Experiment gives Bi2O3 (P21/c) a formation enthalpy of -573.9 kJ/mol. At the r2SCANh level, Bi₂O₃ (P4₂) shows an E_form of -1.1 eV per atom.
According to r²SCAN, Sr₄ON₂ (Fd-3m) has an E_form of -1.3 eV per atom.
According to r²SCAN, In₃O₄ (P2₁/c) has an E_form of -1.7 eV per atom.
At the r²SCAN level, SrAg3GaSe4 (I222) shows an E_form of -0.8 eV per atom.
According to r²SCAN, HfYSi (P4/nmm) has an E_form of -0.7 eV per atom.
According to r2SCAN+rVV10, Au₃MoP₂ (Pm) has an E_form of -0.2 eV per atom.
According to HSEsol, BaLiAs (P-6m2) has an E_form of -1.1 eV per atom.
At the r²SCAN level, GaSiO₂ (P1) shows an E_form of -2.2 eV per atom.